{"compound": "m-ZrO2", "system": "yttrium dopant on a zirconium site neighboring an yttrium dopant on a zirconium site, charge -1, spin 1/2, about C1 symmetry, nucleus: Zr with 7 O at 2.06 to 2.24 Å, 2.12 Å from the atom with the most spin", "method": "r2SCAN on HSE06 geometries", "remark": "this charge is never the stable one", "CQ(⁹¹Zr) [MHz]": -14.9, "Voronoi spin population of the atom [electrons]": -0.018}